Computed values

[r2SCAN on r2SCAN+rVV10 geometries] bare (0001) surface of α-Al2O3, C atom (bonded to 3 H and C) of intact adsorbed acetic acid, adsorbate coverage of 0.73 per nm² (remark: at best metastable, as a reacted form is lower): Q_Bader of C (ground state) = 0.05 e, final-state Bader charge of C, including the core-hole charge = -1.14 e, gain in QTAIM electron population of the adsorbate due to the core hole (exaggerates the charge transfer) = 0.11
[r2SCAN on r2SCAN+rVV10 geometries] α-cristobalite SiO2(101) with 4.9 single silanols per nm², C atom (in a molecule with no bond to the surface; bonded to 3 H and C) of intact adsorbed BuSH, coverage 0.61 per nm²: Q_Bader of C (ground state) = -0.01 e, final-state Bader charge of C, including the core-hole charge = -1.10 e, gain in QTAIM electron population of the adsorbate due to the core hole (exaggerates the charge transfer) = 0.05
[r2SCAN on r2SCAN+rVV10 geometries] bare monoclinic HfO2(-111), C atom (bonded to H and 2 C) of intact adsorbed hexafluoroacetylacetone (enol), coverage 0.76 per nm² (remark: at best metastable, as a reacted form is lower): Q_Bader of C (ground state) = -0.04 e, final-state Bader charge of C, including the core-hole charge = -1.21 e, gain in QTAIM electron population of the adsorbate due to the core hole (exaggerates the charge transfer) = 0.20
[r2SCAN on r2SCAN+rVV10 geometries] Ru(0001)-(2×2) with 0.25 ML of O in hcp sites, C atom (bonded to 3 H and C) of intact adsorbed RuCpEt(CO)2, adsorbate coverage of 0.99 per nm² (remark: at best metastable, as a reacted form is lower): Q_Bader of C (ground state) = 0.02 e
[r2SCAN on r2SCAN+rVV10 geometries] bare amorphous InGaZnO4, C atom (in a molecule with no bond to the surface; bonded to H and 3 F) of intact adsorbed CHF3, coverage 0.86 per nm² (remark: one small patch, and a learned potential made the glass): Q_Bader of C (ground state) = 1.72 e
[r2SCAN on r2SCAN+rVV10 geometries] clean Ir(111) surface, C atom (in C14H17Ru; bonded to H, 2 C and Ru, and to Ir of the surface) of the adsorbed product of the step Ru(EtCp)2 → C14H17Ru* + H* (Ru(EtCp)2 dissociates at a C-H bond of an ethyl's CH3), adsorbate coverage of 0.98 per nm² (remark: the product may have lower forms): Q_Bader of C (ground state) = -0.27 e, final-state Bader charge of C, including the core-hole charge = -1.18 e, gain in QTAIM electron population of the adsorbate due to the core hole (exaggerates the charge transfer) = 0.65
[r2SCAN on r2SCAN+rVV10 geometries] bare β-Si3N4(0001), C atom (in C2H5; bonded to 2 H and C, and to Si of the surface) of reacted ZnEt2 (split into C2H5Zn (on N and Si) and C2H5 (on Si)), coverage 0.67 per nm² (remark: the surface is metastable, as it has a lower form; other products may be lower): Q_Bader of C (ground state) = -0.66 e, final-state Bader charge of C, including the core-hole charge = -1.38 e, gain in QTAIM electron population of the adsorbate due to the core hole (exaggerates the charge transfer) = 0.22
[r2SCAN on r2SCAN+rVV10 geometries] clean Mo(110) surface, C atom (bonded to 2 C and F, and to 2 Mo of the surface) of intact adsorbed hexafluorobutadiene, adsorbate coverage of 0.89 per nm² (remark: at best metastable, as a reacted form is lower): Q_Bader of C (ground state) = 0.01 e, final-state Bader charge of C, including the core-hole charge = -0.78 e, gain in QTAIM electron population of the adsorbate due to the core hole (exaggerates the charge transfer) = 0.89